DFT results

Calculations on yttrium-doped tetragonal Hf$_{0.5}$Zr$_{0.5}$O$_2$ (space group P42/nmc) with Y on 6.25% of its cation sites and compensating vacancies on 1.56% of its O sites (clamped to the polar phase's (001) plane at -1% biaxial strain, in its own lowest orientation, one quasi-random Hf15Zr15Y2O63 cell) with r2SCAN+rVV10 yield an average Bader charge of Y of 2.26 e, an average Bader charge of Hf of 2.73 e, an average Bader charge of Zr of 2.69 e and an average Bader charge of O of -1.36 e.

With r2SCAN+rVV10, we obtain for monoclinic (P21/c) HfO2 with Y on 12.5% of the cation sites and compensating vacancies on 3.12% of the O sites, with the dopants filling adjacent cation planes in turn, normal to the polar phase's a axis (stress-free, Hf28Y4O62 cell) an average Bader charge of Y of 2.23 e, an average Bader charge of Hf of 2.71 e and an average Bader charge of O of -1.37 e.

With r2SCAN+rVV10, we obtain for Hf$_{0.5}$Zr$_{0.5}$O$_2$ (polar orthorhombic Pca2₁) doped with Y on 12.5% of the cation sublattice and charge-balanced by vacancies on 3.12% of O sites ((001) film at -2% biaxial strain, one quasi-random Hf14Zr14Y4O62 cell) an average Bader charge of Y of 2.24 e, an average Bader charge of Hf of 2.72 e, an average Bader charge of Zr of 2.68 e and an average Bader charge of O of -1.36 e.

Calculations on Y/Ta-codoped Hf$_{0.5}$Zr$_{0.5}$O$_2$ in the antipolar Pbca phase, 12.5 cation% Y and 12.5 cation% Ta (stress-free, one quasi-random Hf12Zr12Y4Ta4O64 cell) with r2SCAN+rVV10 yield an average Bader charge of Y of 2.24 e, an average Bader charge of Hf of 2.73 e, an average Bader charge of Zr of 2.69 e, an average Bader charge of Ta of 3.04 e and an average Bader charge of O of -1.35 e.

Calculations on monoclinic (P21/c) ZrO2 with Y on 6.25% of the cation sites and compensating vacancies on 1.56% of the O sites (clamped to the polar phase's (001) plane at -2% biaxial strain, in its own lowest orientation, one quasi-random Zr30Y2O63 cell) with r2SCAN+rVV10 yield an average Bader charge of Y of 2.23 e, an average Bader charge of Zr of 2.67 e and an average Bader charge of O of -1.34 e.

Calculations on Y/F co-substituted polar orthorhombic HfO$_2$, Y at 6.25% of the cation sublattice and F at 3.12% of the anion sublattice (stress-free, one quasi-random Hf30Y2O62F2 cell) with r2SCAN+rVV10 yield an average Bader charge of Y of 2.26 e, an average Bader charge of Hf of 2.73 e, an average Bader charge of O of -1.37 e and an average Bader charge of F of -0.82 e.